Computed values

| Crystal | Theory | Conduction band offset Ec(second layer) − Ec(first layer) [eV] | Valence band offset Ev(first layer) − Ev(second layer) [eV] | Calculated Eg(first layer) [eV] | Calculated Eg(second layer) [eV] |
|---|---|---|---|---|---|
| Zn0.375Cd0.625Se/Cd0.6875Mg0.3125S0.875Te0.125 on InP(001) | HSE06 + spin-orbit coupling | 0.216 | 0.301 | 1.62 | 2.14 |
| In0.5Al0.4375Ga0.0625As/In0.1875Al0.5625Ga0.25As interface on a (110) In0.25Al0.75As substrate | HSE06 + spin-orbit coupling | 0.191 | 0.154 | 1.38 | 1.73 |